DFT results

- protonolysis channel of the gas-phase RuCl₄ + CH₃CH(CH₃)OH reaction leading to Ru(CH₃CH(CH₃)O)Cl₃ + HCl: transition-state theory with Eckart tunneling on PW6B95-D3(BJ)//ωB97X-D3(BJ) (remark: the same calculation in ωB97M-V missed its lab check on rates; a ground state's spin is unsure) log₁₀ of the rate coefficient in cm³ molecule⁻¹ s⁻¹ at 100 °C in the high-pressure limit -16.6, log₁₀ of the rate coefficient in cm³ molecule⁻¹ s⁻¹ at 200 °C in the high-pressure limit -16.2, log₁₀ of the rate coefficient in cm³ molecule⁻¹ s⁻¹ at 300 °C in the high-pressure limit -16.0, log₁₀ of the rate coefficient in cm³ molecule⁻¹ s⁻¹ at 400 °C in the high-pressure limit -15.7